First-principles data

| crystal | space group | system | method | remark | specific surface energy [J/m^2] | expt. |
|---|---|---|---|---|---|---|
| trigonal La7RhTi8Sb8O48 (10-11) | P312 | - | r2SCAN meta-GGA | - | 0.96 | - |
| monoclinic V5Te8 (31-2) | C2/m | - | r2SCAN meta-GGA | - | 0.51 | - |
| orthorhombic La3Zn11 (101) | Immm | - | r2SCAN+rVV10 | - | 1.33 | - |
| AgC3O5N5 | P21/c | (010) surface | r2SCAN meta-GGA | perhaps lowered by a distortion | 0.10 | - |
| cubic Ga15SbN16 (411) | Im-3m | - | r2SCAN meta-GGA | perhaps lowered by a distortion | 0.74 | - |
| orthorhombic Ir3Si4 (111) | Pnma | - | r2SCAN meta-GGA | - | 1.75 | - |
| CuMnVO4 | Cmcm | (100) surface | r2SCAN+U+rVV10 | - | 0.84 | - |
| tetragonal Mn4Co5Ga (001) | P4/mmm | - | r2SCAN meta-GGA | - | 2.01 | - |
| Cu13Ge2 | C2/m | (51-2) surface | r2SCAN meta-GGA | - | 1.30 | - |
| Cd2ZnS3 | Imm2 | (010) surface | r2SCAN meta-GGA | - | 0.49 | - |
| orthorhombic DyCoSi2 (100) | Cmcm | no spin | r2SCAN meta-GGA | - | 1.80 | - |
| orthorhombic Pb5Bi3 (120) | Amm2 | - | r2SCAN+rVV10 | - | 0.43 | - |
| orthorhombic NdVO3 (001) | - | - | r2SCAN meta-GGA | - | 1.55 | - |
| Hf2Zn | I4/mmm | (100) surface | r2SCAN meta-GGA | - | 2.12 | - |
| Heusler LiIrGa2 (110) | - | - | r2SCAN meta-GGA | - | 1.06 | - |
| ZrO2 | P42/nmc | (102) surface | r2SCAN+rVV10 | - | 1.74 | ZrO2 (tetragonal, P42/nmc): mean surface energy 0.9 J/m² (nanostructure, surface enthalpy, nanocrystalline samples, area from XRD crystallite size, oxide melt solution calorimetry) |
| monoclinic Ba2ZnO3 (010) | C2/c | - | r2SCAN+rVV10 | - | 0.78 | - |
| tetragonal CePd2In6Sn (105) | I4/mmm | - | RPBE | - | 0.61 | - |
| hexagonal ZrPdZn (10-13) | P6_3/mmc | - | r2SCAN meta-GGA | - | 1.62 | - |
| orthorhombic ordered Rb2Hg0.875Zn0.125F4 (001) | Pmmm | - | r2SCAN meta-GGA | - | 0.21 | - |
| orthorhombic Th2S3 (201) | Pnma | - | r2SCAN meta-GGA | - | 0.88 | - |
| Fe7Co4Ga | Cmmm | (100) surface | r2SCAN meta-GGA | - | 2.34 | - |
| tetragonal AgCu2PSe4 (001) | I-42m | - | r2SCAN+rVV10 | may be polar | 0.79 | - |
| BaPd2Sb2 | I4/mmm | (116) surface | r2SCAN+rVV10 | - | 0.81 | - |
| rhombohedral Mn3TeO6 (10-11) | R-3 | - | r2SCAN meta-GGA | - | 0.72 | - |
| CoSn-type PtTl (0001) | - | - | r2SCAN meta-GGA | - | 0.57 | - |
| Ba2Y2O5 | Pbam | (110) surface | r2SCAN meta-GGA | perhaps lowered by a distortion | 0.80 | - |
| orthorhombic Hf3SnC (010) | Cmcm | - | DFT (PBEsol) | - | 1.87 | - |
| Cu(CO)(HSO4) | P21/c | (10-2) surface | r2SCAN+rVV10 | - | 0.22 | - |
| monoclinic Sr2P2S6 (10-2) | P2_1/c | - | r2SCAN meta-GGA | - | 0.30 | - |
| tetragonal Nb21S8 (110) | I4/m | - | r2SCAN+rVV10 | - | 1.97 | - |
| orthorhombic Nd3Ir (031) | Pnma | - | r2SCAN meta-GGA | - | 0.87 | - |